Within r2SCAN+rVV10, the Hf-Pt-Cu compound HfPt6Cu [P4/mmm] is found to have a density of states within about 0.4 eV of the Fermi level of 0.737 states/eV per atom.
Within DFT (PBEsol), a neutral Co monovacancy in Co-Pt-Ni compound CoPt6Ni5 [P4/mmm] (supercell of 48 atoms) is found to have a density of states within about 0.4 eV of the Fermi level of 1.417 states/eV per atom, a spin polarisation near the Fermi level of -37.83 % and a largest spin moment on one atom of 2.020 μB.
Within PBEsol+DMFT, L12 TiCo3 [Pm-3m] is found to have a largest lasting moment of a d shell in the paramagnet of 0.299 μB.
The (100) surface plane of sodium platinum telluride (Na2PtTe2) [Cmc2_1] (film thickness 7.8 Å) was studied in PET-OMat-S (machine-learned potential), where its surface energy equals 0.47 J/m2.